DFT results

harmonic transition-state theory on rev-vdW-DF2 gives the elementary step Rh(acac)* → Rh(CH3C(O)CHC(CH2)O)* + H* on the Rh(100) surface (acac: acetylacetonate) (remark: this method missed its lab check on barriers) a log10 of the forward rate constant in s⁻¹ (200 °C) of 10.7, a log10 of the forward rate constant in s⁻¹ (300 °C) of 11.1, a log10 of the forward rate constant in s⁻¹ (400 °C) of 11.4 and a log10 of the backward rate constant in s⁻¹ (300 °C, per site at unit coverages) of 6.8.
DD-RSH-CAM predicts that the Ta interstitial in rhombohedral lanthanum aluminate (remark: a lower state may be missing; spin-orbit coupling matters here, and is left out; less sure for a partly filled d or f shell; r2SCAN misplaces the host's 4f levels; a charge may not be stable; the host's gap may be too wide; this method missed its lab check) has a transition level above valence band (+1/0) of 5.69 eV, a transition level below conduction band (+1/0) of 0.73 eV, a transition level above valence band (0/-1) of 5.81 eV and a transition level below conduction band (0/-1) of 0.61 eV.